Calculated properties

Ru [P63/mmc], jump of one solute Ga atom into a neighboring Ru vacancy, 2.64 Å jump with fractional vector 0.33, 0.67, 0.5 by r²SCAN + a wind-force scattering model (remark: this method missed its lab check; its sign is often wrong in transition metals) -> K (= Z*$_{w}$·ρ, j ∥ jump direction, negative along the electron flow) 68 μΩ·cm, wind-force parameter K = Z*$_{w}$ ρ for c-axis current (negative when the electron wind pushes the atom along the electron flow) 79 μΩ·cm, K (Z$_{wind}$ × ρ, electron wind), j ⊥ c, negative in the direction of electron flow 47 μΩ·cm
Ru_i in amorphous Si$_{4}$O$_{5}$N$_{2}$, in charge state +2, E$_{F}$ = (E$_{VBM}$ + E$_{CBM}$)/2, averaged over the most favourable site per cell by DFT-r2SCAN (remark: not checked against measurements; a learned potential made the glass) -> formation energy in the Ru-rich limit (bulk Ru reference) 5.48 eV, E$_{sol}$ (ref. free Ru atom) -0.79 eV
platinum antimonide (Pt$_{3}$Sb) [I4/mmm], crystal structure from r2SCAN by DFT-HSE06 -> ρ₀λ product along a (constant mean free path approximation) 39.4 ×10⁻¹⁶ Ω m², product of bulk resistivity and electron mean free path for current along c, with constant mean free path 176 ×10⁻¹⁶ Ω m², resistivity times electron mean free path (same λ for all states, from the directional mean of the conductivity) 53.1 ×10⁻¹⁶ Ω m²
CaZn2Si2 [I4/mmm], r2SCAN structure by LAK + Boltzmann transport with a constant mean free path (remark: the same calculation in r2SCAN missed its lab check) -> apparent carrier concentration from the magnitude of the mean Hall coefficient at 295 K 1.82 ×10²² cm⁻³, μ$_{Hall}$/ℓ (T = 295 K, MFP ℓ in nm) 1.22 cm² V⁻¹ s⁻¹
Sn_Ga + H near the interface of amorphous HfO$_{2}$ on amorphous InGaZnO$_{4}$, d$_{int}$ = 2.9 Å (in a-InGaZnO$_{4}$, from interface #1) by HISS (remark: one site in one model; not checked against measurements) -> hydrogen binding energy (positive when bound, relative to the free atom) for E$_{F}$ at the top of the valence band of amorphous InGaZnO$_{4}$ 6.06 eV, binding energy of H relative to a free H atom (positive if bound), Fermi level at midgap of amorphous InGaZnO$_{4}$ 4.29 eV, dissociation energy for release of a free H atom, E$_{F}$ = E$_{CBM}$ of a-InGaZnO$_{4}$ 2.51 eV
Re_W in free-standing monolayer Janus 2H-WSSe by DFT-HSE06 (remark: such sites, shapes and spins missed their lab check) -> net spin magnetic moment (q = -1) 0.0 μ_B, nearest-neighbour Re–S distance in charge state -1 2.33 Å, Bader charge of Re for the defect in charge state -1 0.80 e
D022 NbPd$_{3}$ [I4/mmm] by r²SCAN + Boltzmann transport (remark: this method missed its lab check) -> a-axis phonon-limited resistivity at 295 K 11.1 μΩ·cm, electron-phonon resistivity at 295 K along [001] 19.9 μΩ·cm, directionally averaged electron-phonon resistivity at 295 K 13.1 μΩ·cm
InGaZnO$_{4}$ (amorphous, quench rate = 3 K/ps), O atom (bonded to 1 Ga and 2 Zn; 3.26 Å from the defect) at an O vacancy (charge +2; the missing O was bonded to 2 In, 1 Ga and 1 Zn; nearest metals In at 2.4 Å, In at 2.5 Å, Zn at 2.5 Å, Ga at 2.9 Å and Ga at 3.4 Å) by LAK on r²SCAN geometries (remark: such values missed their lab check; a learned potential made the glass) -> oxygen-17 quadrupolar coupling C_Q 4.70 MHz
gaseous Se(NEtMe)(OH), name: (ethylmethylamido)(hydroxo)selenium by binary-encounter-Bethe (BEB) theory on Hartree-Fock orbitals with an ωB97M-V threshold (remark: not checked against measurements) -> total electron-impact ionization cross section at the peak 15.6 Å², peak position of the electron-impact ionization cross section 76 eV
hydrogen–bromine neutral-atom pair in isolation, lowest electronic state found, relative to the separated-atom limit by scalar-relativistic CCSD(T) (remark: not checked against measurements) -> interaction energy at a separation of 0.25 Å 447.4 eV, interaction energy at a separation of 0.3 Å 294.9 eV, interaction energy at a separation of 0.35 Å 205.4 eV, interaction energy at a separation of 0.4 Å 149.0 eV, interaction energy at a separation of 0.45 Å 110.9 eV, interaction energy at a separation of 0.5 Å 83.62 eV
Se(SH) + Cl channel of gas-phase SeCl(SH) dissociation by PBE0-D3(BJ)//ωB97X-D3(BJ) (remark: not checked against measurements) -> dissociation energy at 0 K 2.42 eV
gallium mononitride, strontium incorporated on the gallium sublattice ($\mathrm{Sr_{Ga}}$), total spin moment of 2 μB in the +1 charge state and 1 μB in the 0 charge state by HISS (remark: such barriers missed their lab check, and real ones can be far lower) -> Marcus barrier height for electron trapping at the defect with charge +1 2.47 eV, classical hole capture barrier at charge 0 from the configuration coordinate diagram 0.00 eV, activation barrier for capture of a hole at charge 0, Marcus model 0.00 eV
adsorbate-free Mo (110) facet, surface Mo atom (bonded to 10 Mo, and to Ti of the adsorbate; level with the adsorbate-free surface's top heavy atom; one of 2 alike) beside the adsorbed product of the step TiCl2* → TiCl* + Cl* (earlier: TiCl4 dissociates at its bond to Cl, then the fragment gives Cl to the face), at a coverage of 0.89/nm² by RPBE ΔSCF on r²SCAN+rVV10 geometries (remark: its lab check passed, but had no case like this; the product may have lower forms) -> Mo 3d5/2 core-level binding energy relative to E$_{F}$ (calibrated against one experimental peak) 227.50 eV, ΔE$_{B}$(Mo 3d5/2) relative to the substrate line -0.39 eV
gaseous Ta(NtBu)(NMe2)2⁺, singlet, cation of: (tert-butylimido)bis(dimethylamido)tantalum by ωB97X-D3(BJ) -> zero-point energy 7.994 eV
cubic diamond (carbon), boron–nitrogen defect pair ($\mathrm{B_{C}}$–$\mathrm{N_{C}}$), charge 0, atom: B with 3 C at 1.57 Å and 1 N at 1.60 Å, part of the defect by r²SCAN ΔSCF (remark: such values missed their lab check, which had only other elements) -> B 1s BE shift referenced to the boron-on-carbon defect with charge -1 2.22 eV, initial-state B 1s binding-energy shift with respect to the B_C defect with charge -1 2.12 eV, final-state component of the B 1s CLS (vs. B_C with q = -1) 0.10 eV
amorphous Si$_{3}$N$_{4}$ with 4.3 × 10¹⁴ F/cm² and 4.3 × 10¹⁴ NH/cm², inhibitor layer of butanethiol (bound by BuSH → C4H9S* + H*, opening a bond of the surface), 1.16 nm² supercell by rev-vdW-DF2//r²SCAN+rVV10 (remark: r2SCAN+rVV10 missed its lab check on layers' densities and losses; one patch of a glass that a learned potential made; sensitive to the site; the slab has a lower form; this layer may not form) -> saturation coverage θ$_{sat}$ (filled until no sites remain or further molecules gain over 1.1 eV less than the first) 1.7 molecules per nm²
gaseous Nb(SH)4⁻, triplet, anion of: tetrakis(sulfanyl)niobium by B2GP-PLYP-D3(BJ)//ωB97X-D3(BJ) (remark: the singlet is spin-contaminated, so the true gap may differ much; a ground state's spin is unsure) -> triplet-to-singlet electronic energy change 0.00 eV
gas-phase reaction BH3 + H2S → BH2(SH) + H2 by transition-state theory on r²SCAN-D4//PBE0-D3(BJ) (remark: not checked against measurements; the barrier from the reactants' complex may be much higher) -> log10 of the pseudo-first-order rate coefficient (s⁻¹) at 200 °C under 100 Pa of the co-reactant 4.7, log10 of the pseudo-first-order rate coefficient (s⁻¹) at 300 °C under 100 Pa of the co-reactant 4.5, log10 of the pseudo-first-order rate coefficient (s⁻¹) at 400 °C under 100 Pa of the co-reactant 4.4
bond scission in a free Fe(NO)$_{2}$ molecule to form Fe(NO) and NO by PBE0-D3(BJ)//ωB97X-D3(BJ) (remark: not checked against measurements; a ground state's spin is unsure) -> dissociation energy at 0 K 2.45 eV
amorphous Al$_{2}$O$_{3}$ with an amorphous HfO$_{2}$ overlayer, O atom (bonded to 2 Al at 1.74 to 2.12 Å and 1 Hf at 1.99 Å; 0.5 Å into the amorphous Al2O3 from the interface) in a stack by HSE06 ΔSCF (remark: atoms' shifts narrowly missed their lab check; one small model of the interface; the band offset between the layers probably has the wrong sign) -> O 1s core-electron binding energy shift (ΔCEBE), with the a-HfO$_{2}$ interior average set to zero 0.91 eV
wurtzite AlN with Ga on 8.33% of the cation sites, stress-free, one quasi-random Al44Ga4N48 cell by DFT-PBEsol -> open-circuit longitudinal sound velocity along the c axis 10.47 km/s
amorphous InGaO_x (In/Ga = 1/1), Ga atom (neighbours O at 1.81, 1.84 and 1.92 Å; H at 1.60 Å; nearest metal Ga at 2.93 Å; 1.6 Å from the defect) at an O vacancy holding two H (charge 0; as two H on metals; the missing O was bonded to 1 In and 2 Ga; nearest metals Ga at 1.8 Å, In at 2.1 Å, Ga at 2.9 Å, Ga at 3.0 Å and Ga at 3.3 Å) by DFT-r2SCAN (remark: not checked against measurements; a learned potential made the glass; includes a lasting rearrangement of the glass; with the core hole its sign may differ) -> initial-state Ga 1s core-level shift (CLS) from the mean Ga binding energy in the defect-free film -0.07 eV, initial-state ΔBE(Ga 1s) vs. the same atom without the defect 0.20 eV
fcc Au(111) / bcc W(110) junction, bottom → top, 14:15 surface cells, ε$_{max}$ = 1.3%, close-packed rows ∥ by r²SCAN + Landauer transport (remark: this method missed its lab check; an idealized interface) -> specific resistance (resistance × area) 3.02 fΩ m², mean electron reflectivity seen from the lower Au 72.2 %, 1 − T̄ for electrons incident from the upper W (T̄ = mean transmission probability) 71.0 %, ballistic Landauer conductance per unit area 0.2368 ×10¹⁵ S/m²
a-Al$_{2}$O$_{3}$ (7.2 OH/nm²), reaction O-H* + Ru(tmm)(CO)3 → O-Ru(CO)3(tmm·H)* (Ru(tmm)(CO)3 = tricarbonyl(trimethylenemethane)ruthenium) at a full inhibitor layer of butylphosphonic acid (bound by BuPO3H2 + OH* → PC4H10O3* + H2O; 5.4 per nm²), less one molecule per cell,, 1.11 nm² supercell by optB88-vdW//r²SCAN+rVV10 (remark: not checked against measurements; from a constrained structure, not a true saddle; one patch of a glass that a learned potential made; the reference layer relaxed to a lower form; the slab has a lower form) -> ΔE‡ relative to the separated reactants 6.92 eV, surface reaction barrier starting from the adsorbed state 7.72 eV, change in transition-state energy on inhibition, inhibited minus uninhibited, most favourable site on each surface 6.53 eV